DFT results

Formula & Symmetry & Method & Formation energy referenced to the Pbcn phases of SnS2 and HfS2 [meV atom⁻¹] \\
\hline
monoclinic Hf3 S8 Sn1 & P2 & HSE06 & 5.917 \\